{"formula": "orthorhombic SrCaPb", "sg": "Pnma", "xc": "G0W0 from r2SCAN, with spin-orbit coupling where it matters, at 300 K", "density-of-states mass of the holes by G0W0 [mₑ]": 0.47}
{"formula": "cubic AcAlO₃", "sg": "Pm3̄m", "xc": "G0W0 from r2SCAN, with spin-orbit coupling where it matters, at 300 K", "density-of-states mass of the holes by G0W0 [mₑ]": 2.68}
{"formula": "orthorhombic Bi₂GeO₅", "sg": "Cmc2₁", "xc": "G0W0 from r2SCAN, with spin-orbit coupling where it matters, at 300 K", "density-of-states mass of the holes by G0W0 [mₑ]": 2.54}
{"formula": "WZ InAs", "xc": "G0W0 from r2SCAN, with spin-orbit coupling where it matters, at 300 K", "density-of-states mass of the holes by G0W0 [mₑ]": 0.40}
{"formula": "trigonal CaZn₂N₂", "sg": "P3̄m1", "xc": "G0W0 from r2SCAN, with spin-orbit coupling where it matters, at 300 K", "density-of-states mass of the holes by G0W0 [mₑ]": 1.46}
{"formula": "ZnGa2GeN4", "sg": "Pmn21", "case": "start: r²SCAN, carriers: holes", "xc": "G0W0 from r2SCAN, with spin-orbit coupling where it matters, at 300 K", "density-of-states mass of the holes by G0W0 [mₑ]": 2.11}
{"formula": "B3 MgSe", "xc": "G0W0 from r2SCAN, with spin-orbit coupling where it matters, at 300 K", "density-of-states mass of the holes by G0W0 [mₑ]": 2.02}
{"formula": "orthorhombic Ge₄Se₃S", "sg": "Pmn2₁", "xc": "G0W0 from r2SCAN, with spin-orbit coupling where it matters, at 300 K", "density-of-states mass of the holes by G0W0 [mₑ]": 0.86}
{"formula": "monoclinic AgZnInSe₃", "sg": "Cm", "xc": "G0W0 from r2SCAN, with spin-orbit coupling where it matters, at 300 K", "density-of-states mass of the holes by G0W0 [mₑ]": 1.75}
{"formula": "monoclinic YTa₃O₉", "sg": "P2₁/m", "xc": "G0W0 from r2SCAN, with spin-orbit coupling where it matters, at 300 K", "density-of-states mass of the holes by G0W0 [mₑ]": 8.21}
{"formula": "wurtzite-derived ZnTiN₂", "xc": "G0W0 from r2SCAN, with spin-orbit coupling where it matters, at 300 K", "density-of-states mass of the holes by G0W0 [mₑ]": 5.68}
{"formula": "cubic RbMgBO₃", "sg": "P2₁3", "xc": "G0W0 from r2SCAN, with spin-orbit coupling where it matters, at 300 K", "density-of-states mass of the holes by G0W0 [mₑ]": 17.87}